DFT results

With r2SCAN+rVV10, we obtain for a free-standing (-111) film of 6 cation layers cut from monoclinic (P21/c) Hf0.5Zr0.5O2 (Hf and Zr in alternate planes, bare, doped with 2 Dy for Hf and 1 O vacancy per 44 Å² cell, dopants in the outermost cation layer) (remark: this method missed its lab check) an E_seg of Dy from mid-film, negative = favorable of -1.091 eV per Dy.